Relaxed structures from a DFT study of Au on Ga's site at the Ga core of the Frank partial of vacancy type in GaAs (F-43m)

They can include metastable forms and reference structures, such as a clean host or a free molecule. Learned potentials proposed many of the starting structures, and made any amorphous part.

The defect in the dipole's cell (As308AuGa307, charge -2), relaxed in r2SCAN:
616
Lattice="21.3215 -21.2769 -1.8854 20.0624 21.2769 1.9412 0 0 16.0337" pbc="T T T"
As 23.971 -11.867 0.044
Ga 26.292 -11.021 0.019
As 26.303 -8.564 0.021
Ga 21.701 -7.745 0.04
Ga 28.552 -7.563 -0.007
As 33.102 -7.526 -0.017
Ga 7.86 -6.635 0.045
Ga 35.276 -6.277 0.046
As 21.702 -5.304 0.034
As 28.544 -5.153 -0.007
Ga 24 -4.525 0.007
As 7.91 -4.164 0.031
As 35.294 -3.748 0.043
Ga 10.274 -3.612 -0.034
Ga 3.348 -2.954 0.031
As 24.062 -2.095 -0.03
As 3.494 -0.468 0.042
As 19.102 -18.341 0.099
Ga 21.485 -17.576 0.096
As 21.581 -15.113 0.072
Ga 23.938 -14.329 0.056
Ga 16.959 -14.075 0.081
As 17.007 -11.614 0.07
Ga 19.351 -10.935 0.061
Ga 12.426 -10.394 0.08
As 19.379 -8.489 0.055
As 12.442 -7.939 0.089
Ga 14.811 -7.384 0.056
As 14.845 -4.953 0.055
Ga 17.193 -4.327 0.059
Ga 30.606 -3.799 0.145
Ga 37.639 -2.856 0.053
As 17.245 -1.909 0.084
Ga 19.564 -1.176 0.062
Ga 12.7 -0.594 0.089
As 37.715 -0.358 0.056
As 30.533 0.425 0.176
Ga 14.96 2.11 0.21
As 12.603 1.736 0.863
Ga 29.846 -1.758 1.215
Ga 9.474 7.565 1.778
As 27.476 -1.991 1.91
As 7.357 6.185 1.932
As 14.096 7.643 1.916
As 9.531 10.017 1.865
As 16.308 11.018 1.947
Ga 11.702 11.285 1.876
Ga 27.456 -14.284 2.029
As 27.471 -11.787 2.031
Ga 29.683 -10.619 2.004
As 22.831 -8.59 2.042
As 29.756 -8.171 2.018
Ga 25.138 -7.769 2.024
Ga 31.964 -6.941 2.022
As 25.112 -5.33 2.016
As 32.031 -4.512 2.001
Ga 20.617 -4.446 2.048
Ga 27.361 -4.411 1.979
As 4.501 -3.832 2.034
Ga 6.889 -3.161 2.034
Ga 23.034 -1.259 2.032
As 7.168 -0.648 2.02
Ga 4.808 0.322 2.02
As 23.003 1.173 2.036
Ga 31.925 1.177 2.04
Ga 25.323 1.93 2.025
As 4.965 2.822 2.009
Ga 7.372 3.613 2.013
As 32.199 3.619 2.022
Ga 34.578 4.085 2.033
As 25.313 4.346 2.022
As 18.543 4.52 2.038
Ga 27.657 4.931 2.028
Ga 20.834 5.297 2.022
As 34.671 6.562 2.021
As 27.723 7.368 2.009
As 20.848 7.739 1.991
Ga 30.1 7.877 2.02
Ga 23.164 8.475 1.998
Ga 16.34 8.577 1.958
As 30.119 10.335 2.005
As 23.187 10.921 1.984
Ga 25.525 11.605 1.993
Ga 18.612 11.863 1.964
As 25.559 14.055 1.98
As 18.635 14.32 1.955
Ga 20.973 15.104 1.967
As 21.042 17.565 1.96
As 22.675 -18.405 2.105
Ga 17.928 -17.489 2.102
As 25.115 -15.144 2.064
As 18.062 -15.005 2.085
Ga 20.42 -14.274 2.078
As 20.476 -11.812 2.065
As 13.549 -11.314 2.075
Ga 22.811 -11.043 2.05
Ga 15.902 -10.701 2.075
As 15.924 -8.252 2.072
As 8.953 -7.558 2.058
Ga 18.273 -7.612 2.062
Ga 11.304 -6.957 2.064
As 18.299 -5.178 2.063
As 11.319 -4.473 2.067
Ga 13.73 -4.111 2.062
Ga 34.06 -2.991 2.054
As 20.709 -2.012 2.05
As 13.702 -1.717 2.068
Ga 16.082 -1.078 2.072
As 34.048 -0.3 2.057
Ga 38.949 0.452 2.059
As 16.261 1.312 2.085
Ga 18.532 2.089 2.054
Ga 13.999 5.252 2.121
As 11.573 4.741 2.527
As 12.746 1.498 3.379
Au 30.213 -1.572 3.743
As 10.849 6.877 3.655
Ga 30.591 -3.924 3.86
Ga 12.9 8.268 3.898
As 12.89 10.696 3.915
Ga 15.127 11.762 3.949
As 15.149 14.239 3.942
Ga 26.273 -11.03 4.036
As 26.282 -8.576 4.03
As 12.445 -7.925 4.046
Ga 28.507 -7.546 4.008
As 28.489 -5.155 3.997
Ga 24.03 -4.509 4.038
Ga 3.349 -2.957 4.03
As 24.175 -2.079 4.043
Ga 19.566 -1.17 4.038
Ga 26.504 -1.237 4.039
As 3.499 -0.473 4.001
Ga 1.159 0.398 3.998
Ga 35.348 0.508 4.04
As 26.434 1.151 4.04
Ga 21.877 2.01 4.04
Ga 15.046 2.106 4.02
As 8.552 2.617 4.041
As 35.613 3.059 4.046
Ga 3.743 3.656 3.995
As 21.923 4.448 4.032
Ga 24.236 5.181 4.041
Ga 17.437 5.342 4.04
As 31.211 6.971 4.036
Ga 33.576 7.504 4.029
As 24.275 7.616 4.003
As 17.441 7.775 3.983
Ga 26.613 8.276 3.996
Ga 19.738 8.582 3.996
As 26.639 10.713 3.992
As 19.749 11.032 3.975
Ga 29.012 11.259 4.007
Ga 22.075 11.795 3.985
As 22.118 14.253 3.974
Ga 24.469 14.971 3.986
Ga 17.462 15.128 3.957
As 17.501 17.597 3.952
Ga 19.866 18.399 3.96
As 19.969 20.877 3.952
As 19.102 -18.342 4.109
Ga 21.486 -17.581 4.11
As 21.578 -15.117 4.086
Ga 23.933 -14.337 4.072
Ga 16.952 -14.086 4.086
As 23.959 -11.875 4.057
As 17.007 -11.623 4.076
Ga 19.352 -10.936 4.07
Ga 12.434 -10.38 4.065
As 19.386 -8.487 4.064
Ga 21.711 -7.739 4.052
As 33.101 -7.533 4.066
Ga 14.811 -7.362 4.083
Ga 7.853 -6.631 4.062
Ga 35.274 -6.278 4.059
As 21.725 -5.295 4.051
As 14.837 -4.926 4.089
Ga 17.19 -4.321 4.068
As 7.894 -4.157 4.063
As 35.29 -3.746 4.065
Ga 37.635 -2.851 4.07
As 17.247 -1.903 4.054
Ga 12.702 -0.786 4.126
As 37.709 -0.352 4.061
Ga 8.242 0.117 4.145
As 30.651 0.786 4.056
As 19.57 1.262 4.082
As 28.739 4.173 4.068
As 15.175 4.498 4.081
Ga 31.136 4.511 4.069
Ga 10.263 -3.637 4.173
Ga 11.029 3.091 4.244
As 10.345 -1.217 4.81
Ga 28.632 1.875 4.808
Ga 9.558 7.33 5.78
As 9.595 9.869 5.822
Ga 29.715 -10.653 5.944
As 7.345 6.15 5.896
As 13.996 7.514 5.934
Ga 11.703 11.269 5.94
Ga 27.491 -14.302 6.042
As 27.487 -11.799 6.028
As 29.768 -8.18 5.983
Ga 25.152 -7.751 6.038
Ga 31.889 -6.77 6.023
As 25.162 -5.306 6.039
Ga 27.429 -4.369 6.038
As 31.849 -4.274 5.983
As 4.465 -3.846 6.043
Ga 34.027 -2.97 6.048
As 20.663 -2.022 6.048
Ga 22.985 -1.268 6.023
Ga 4.66 0.343 6.03
As 22.96 1.165 6.039
Ga 25.252 1.896 6.034
As 4.948 2.825 5.998
Ga 7.372 3.606 6.014
As 25.35 4.335 6.031
Ga 20.817 5.287 6.036
As 34.662 6.543 6.035
As 27.707 7.479 6.031
As 20.86 7.732 5.996
Ga 30.104 7.903 6.032
Ga 16.251 8.51 5.977
Ga 23.174 8.476 6.005
As 30.128 10.355 6.017
As 23.188 10.921 5.992
As 16.283 10.972 5.959
Ga 25.531 11.586 6.003
Ga 18.59 11.841 5.974
As 25.558 14.041 5.994
As 18.625 14.304 5.964
Ga 20.965 15.096 5.974
As 21.04 17.559 5.965
As 22.686 -18.404 6.118
Ga 17.928 -17.49 6.112
As 25.134 -15.144 6.073
As 18.056 -15.007 6.094
Ga 20.414 -14.273 6.087
As 20.475 -11.809 6.075
As 13.533 -11.306 6.083
Ga 22.81 -11.036 6.061
Ga 15.894 -10.722 6.081
As 22.841 -8.58 6.056
As 15.922 -8.278 6.074
As 8.967 -7.565 6.066
Ga 18.267 -7.622 6.069
Ga 11.353 -7.085 6.078
As 18.291 -5.189 6.068
As 11.405 -4.657 6.081
Ga 20.607 -4.455 6.053
Ga 13.742 -4.007 6.095
Ga 6.83 -3.16 6.064
As 27.724 -1.959 6.085
As 13.85 -1.564 6.132
Ga 16.2 -1.034 6.071
As 6.919 -0.631 6.082
As 34.124 -0.331 6.06
Ga 38.954 0.451 6.065
Ga 31.97 0.962 6.062
As 16.061 1.368 6.125
Ga 18.397 2.105 6.069
As 32.182 3.491 6.083
Ga 34.545 4.059 6.055
As 18.513 4.532 6.063
Ga 13.902 5.068 6.067
Ga 27.672 5.082 6.051
As 12.107 3.428 6.379
As 10.377 -1.181 7.336
Ga 28.605 1.823 7.28
As 10.704 6.856 7.837
Ga 29.551 -1.693 7.909
Ga 12.84 8.178 7.941
As 12.889 10.63 7.947
Ga 26.288 -11.029 8.037
As 26.295 -8.575 8.038
Ga 28.548 -7.606 8.013
As 33.066 -7.459 8.038
As 28.531 -5.206 8.027
Ga 24.012 -4.533 8.042
As 7.91 -4.162 8.048
Ga 30.574 -3.862 8.026
Ga 10.274 -3.61 7.982
Ga 3.348 -2.953 8.049
As 24.065 -2.103 8.049
Ga 26.353 -1.285 8.007
Ga 8.33 0.214 7.96
Ga 1.155 0.4 8.038
As 30.543 0.509 8.032
As 26.394 1.115 8.034
As 19.575 1.257 8.04
Ga 21.879 2.01 8.043
As 8.583 2.825 8.041
Ga 3.763 3.657 8.005
As 28.734 4.123 8.031
As 21.927 4.448 8.035
Ga 24.236 5.183 8.016
As 31.202 6.962 8.041
Ga 33.566 7.503 8.035
As 24.271 7.618 8.016
As 17.45 7.775 7.977
Ga 19.744 8.58 7.989
As 26.634 10.713 8.023
As 19.748 11.029 7.98
Ga 29.006 11.255 8.021
Ga 15.114 11.748 7.957
Ga 22.072 11.791 7.991
As 15.145 14.234 7.954
As 22.108 14.247 7.982
Ga 24.456 14.96 7.991
Ga 17.461 15.124 7.966
As 17.506 17.597 7.96
Ga 19.874 18.402 7.969
As 19.993 20.881 7.96
As 19.1 -18.343 8.117
Ga 21.484 -17.578 8.115
As 21.579 -15.115 8.09
Ga 23.935 -14.332 8.074
Ga 16.934 -14.104 8.098
As 23.968 -11.87 8.061
As 16.994 -11.637 8.088
Ga 19.341 -10.948 8.079
Ga 12.422 -10.4 8.1
As 19.375 -8.499 8.074
As 12.439 -7.944 8.107
Ga 21.699 -7.751 8.06
Ga 14.808 -7.388 8.073
Ga 7.859 -6.631 8.062
Ga 35.267 -6.263 8.065
As 21.709 -5.309 8.057
As 14.841 -4.956 8.072
Ga 17.189 -4.329 8.073
As 35.271 -3.738 8.058
Ga 37.627 -2.855 8.071
As 17.233 -1.911 8.088
Ga 19.547 -1.174 8.058
Ga 12.698 -0.592 8.101
As 3.493 -0.467 8.06
As 37.71 -0.357 8.073
Ga 35.353 0.504 8.065
As 35.616 3.045 8.054
As 15.114 4.517 8.112
Ga 31.122 4.506 8.059
Ga 17.392 5.345 8.072
Ga 26.609 8.279 8.052
Ga 14.958 2.114 8.223
Ga 10.732 4.356 8.155
As 12.601 1.738 8.877
Ga 9.473 7.573 9.795
As 7.358 6.188 9.949
As 14.1 7.64 9.946
As 9.532 10.028 9.879
Ga 11.687 11.334 9.922
Ga 27.457 -14.283 10.046
As 27.474 -11.785 10.048
Ga 29.692 -10.621 10.022
As 29.768 -8.166 10.035
Ga 25.155 -7.752 10.044
As 25.161 -5.306 10.042
Ga 27.428 -4.362 10.025
As 31.89 -4.274 10.046
As 27.727 -1.939 10.023
Ga 22.942 -1.251 10.033
As 7.17 -0.646 10.038
Ga 4.809 0.322 10.037
Ga 25.318 1.936 10.048
As 4.966 2.823 10.026
Ga 7.373 3.614 10.03
As 25.302 4.349 10.04
Ga 20.831 5.299 10.036
As 34.641 6.513 10.039
As 27.721 7.354 10.038
As 20.847 7.74 10.006
Ga 30.097 7.868 10.047
Ga 23.162 8.478 10.014
Ga 16.343 8.577 9.978
As 30.116 10.328 10.028
As 23.186 10.924 10
As 16.311 11.019 9.967
Ga 25.524 11.608 10.015
Ga 18.614 11.863 9.982
As 25.558 14.057 9.999
As 18.636 14.319 9.974
Ga 20.973 15.104 9.985
As 21.042 17.565 9.979
As 22.677 -18.405 10.121
Ga 17.923 -17.495 10.12
As 25.116 -15.144 10.08
As 18.054 -15.014 10.102
Ga 20.415 -14.276 10.095
As 20.475 -11.813 10.082
As 13.536 -11.341 10.092
Ga 22.812 -11.039 10.067
Ga 15.888 -10.72 10.091
As 22.842 -8.583 10.061
As 15.914 -8.268 10.088
As 8.951 -7.557 10.074
Ga 18.262 -7.625 10.078
Ga 11.301 -6.959 10.081
Ga 31.9 -6.777 10.05
As 18.287 -5.189 10.078
As 11.317 -4.475 10.084
Ga 20.603 -4.456 10.061
Ga 13.726 -4.112 10.077
As 4.502 -3.83 10.05
Ga 6.89 -3.159 10.051
Ga 34.052 -2.946 10.064
As 20.645 -2.019 10.057
As 13.695 -1.718 10.081
Ga 16.072 -1.079 10.08
As 34.061 -0.315 10.066
Ga 38.943 0.451 10.076
Ga 31.844 0.962 10.073
As 22.992 1.179 10.051
As 16.259 1.31 10.096
Ga 18.528 2.089 10.065
As 32.143 3.459 10.065
Ga 34.525 4.02 10.055
As 18.542 4.52 10.052
Ga 27.65 4.913 10.059
Ga 14.001 5.25 10.145
As 11.572 4.745 10.549
As 12.746 1.498 11.394
As 10.849 6.884 11.672
Ga 12.897 8.279 11.92
As 12.887 10.713 11.939
Ga 28.522 -7.578 12.029
As 28.516 -5.19 12.028
Ga 24.006 -4.539 12.044
Ga 30.557 -3.844 12.045
Ga 3.349 -2.956 12.046
As 24.033 -2.11 12.022
Ga 26.316 -1.302 12.023
As 3.499 -0.472 12.017
Ga 1.159 0.398 12.015
Ga 15.048 2.098 12.036
Ga 3.744 3.656 12.011
As 21.916 4.451 12.048
Ga 33.56 7.471 12.046
As 24.27 7.621 12.019
As 17.445 7.772 12
Ga 26.612 8.267 12.019
Ga 19.74 8.581 12.013
As 26.638 10.707 12.012
As 19.751 11.03 11.991
Ga 29.008 11.261 12.022
Ga 15.128 11.77 11.966
Ga 22.076 11.795 12.002
As 15.144 14.246 11.959
As 22.119 14.253 11.991
Ga 24.47 14.973 12.003
Ga 17.46 15.127 11.974
As 17.496 17.597 11.966
Ga 19.863 18.399 11.976
As 19.965 20.877 11.97
As 19.103 -18.344 12.125
Ga 21.487 -17.582 12.125
As 21.578 -15.118 12.101
Ga 23.933 -14.336 12.088
Ga 16.93 -14.113 12.105
As 23.96 -11.873 12.073
As 16.992 -11.646 12.092
Ga 19.339 -10.952 12.086
Ga 26.275 -11.031 12.052
Ga 12.428 -10.389 12.078
As 26.285 -8.576 12.051
As 19.373 -8.503 12.08
As 12.44 -7.934 12.061
Ga 21.698 -7.756 12.066
As 33.062 -7.453 12.069
Ga 14.805 -7.369 12.097
Ga 7.852 -6.629 12.078
Ga 35.269 -6.265 12.074
As 21.704 -5.315 12.062
As 14.829 -4.932 12.103
Ga 17.181 -4.327 12.082
As 7.895 -4.156 12.08
As 35.276 -3.74 12.073
Ga 37.629 -2.854 12.084
As 17.219 -1.908 12.069
Ga 29.49 -1.702 12.126
Ga 19.527 -1.167 12.051
Ga 12.704 -0.785 12.145
As 37.701 -0.356 12.079
As 30.544 0.469 12.111
Ga 35.338 0.503 12.07
As 26.398 1.101 12.054
As 19.559 1.263 12.096
Ga 21.864 2.015 12.053
As 8.553 2.618 12.058
As 35.605 3.04 12.066
As 28.727 4.08 12.084
Ga 31.114 4.443 12.091
As 15.181 4.488 12.098
Ga 24.227 5.188 12.056
Ga 17.44 5.338 12.057
As 31.199 6.917 12.051
Ga 10.263 -3.636 12.191
Ga 8.244 0.118 12.162
Ga 11.03 3.091 12.261
As 10.348 -1.217 12.829
Ga 28.609 1.78 12.861
Ga 9.558 7.334 13.797
As 9.599 9.879 13.843
As 27.658 -1.961 13.945
As 7.346 6.152 13.912
As 14.003 7.503 13.94
Ga 11.685 11.324 13.943
As 27.488 -11.797 14.045
Ga 29.718 -10.655 13.968
As 29.776 -8.18 14.012
As 25.15 -5.312 14.048
Ga 27.412 -4.37 14.021
Ga 22.922 -1.265 14.028
Ga 4.661 0.343 14.047
Ga 25.232 1.901 14.034
As 4.949 2.825 14.015
Ga 7.373 3.606 14.03
As 25.339 4.335 14.041
As 27.708 7.439 14.041
As 20.86 7.731 14.015
Ga 30.097 7.893 14.034
Ga 16.254 8.507 13.991
Ga 23.172 8.476 14.023
As 30.122 10.346 14.025
As 23.188 10.921 14.009
As 16.287 10.971 13.972
Ga 25.53 11.587 14.018
Ga 18.593 11.839 13.989
As 25.557 14.042 14.01
As 18.628 14.303 13.978
Ga 20.967 15.096 13.99
As 21.041 17.559 13.979
As 22.687 -18.403 14.133
Ga 17.928 -17.491 14.126
As 25.134 -15.144 14.089
As 18.057 -15.007 14.111
Ga 20.415 -14.274 14.102
Ga 27.491 -14.302 14.059
As 20.475 -11.811 14.091
As 13.531 -11.308 14.096
Ga 22.809 -11.038 14.078
Ga 15.892 -10.725 14.095
As 22.838 -8.583 14.071
As 15.917 -8.281 14.089
Ga 25.148 -7.754 14.056
As 8.967 -7.566 14.08
Ga 18.262 -7.626 14.084
Ga 11.352 -7.086 14.093
Ga 31.88 -6.738 14.07
As 18.281 -5.194 14.082
As 11.405 -4.658 14.098
Ga 20.594 -4.46 14.064
As 31.846 -4.216 14.098
Ga 13.741 -4.008 14.112
As 4.465 -3.846 14.059
Ga 6.83 -3.161 14.081
Ga 34.053 -2.961 14.08
As 20.617 -2.026 14.058
Ga 16.201 -1.038 14.1
As 6.92 -0.631 14.099
As 34.128 -0.351 14.095
Ga 38.953 0.449 14.082
As 22.942 1.165 14.051
As 16.061 1.364 14.144
Ga 18.395 2.103 14.089
As 32.134 3.367 14.09
Ga 34.501 4 14.074
As 18.514 4.53 14.082
Ga 27.677 5.03 14.067
Ga 13.905 5.058 14.08
Ga 20.817 5.286 14.057
As 34.635 6.498 14.053
As 13.85 -1.565 14.153
Ga 31.89 0.786 14.165
As 12.109 3.421 14.396
Ga 28.64 1.752 15.349
As 10.377 -1.182 15.356
Ga 26.344 -1.256 15.936
As 10.704 6.853 15.851
Ga 12.841 8.174 15.935
As 12.894 10.626 15.925
Ga 8.33 0.213 15.977
As 26.382 1.132 16.027
Ga 3.763 3.658 16.021
Ga 31.119 4.513 16.036
Ga 24.237 5.179 16.035
As 31.198 6.967 16.037
Ga 33.564 7.501 16.046
As 24.272 7.615 16.032
As 17.45 7.774 15.994
Ga 19.745 8.58 16.008
As 26.635 10.709 16.032
As 19.749 11.028 15.997
Ga 29.005 11.254 16.031
Ga 15.116 11.748 15.967
Ga 22.073 11.791 16.009
As 15.147 14.234 15.961
As 22.108 14.247 15.999
Ga 24.456 14.961 16.007
Ga 17.462 15.123 15.978
As 17.508 17.596 15.971
Ga 19.875 18.402 15.982
As 19.992 20.88 15.975
Ga 1.156 0.4 16.054
Ga 35.355 0.496 16.115
As 19.575 1.256 16.062
Ga 21.879 2.007 16.064
As 8.582 2.824 16.058
As 35.618 3.041 16.073
As 28.741 4.082 16.052
As 21.929 4.445 16.055
As 15.117 4.513 16.128
Ga 17.393 5.343 16.091
Ga 26.611 8.273 16.054
Ga 10.732 4.353 16.168
